Crystal	Symmetry	System	Functional	Remark	Result
Mg3CdSn2O8	No. 44	-	LAK	-	theoretical largest energy gap near the Fermi level 2.891 eV; theoretical E_LUMO − E_HOMO 2.891 eV
Fe3PtNi2	No. 65	(100) facet, 3.6 Å slab	LDA	-	work function 4.85 eV
Ta2NiGe	P21/m	(100) surface, 9.6 Å film	HSE12	doubtful: it includes the strain energy of another functional's geometry	surface energy per unit area 2.66 J/m^2
BaNb7O9	No. 123	Cd_Nb center (site 1 of 3), 1 of 14 replaced	PBEsol	-	substitution energy 2.89 eV